DFT results

- V$_{2}$GaC [R$\bar{3}$m, no. 166], (11$\bar{2}$0) face, 4.4 Å film: BLYP (remark: doubtful: it includes the strain energy of another functional's geometry) surface energy 2.0 J/m²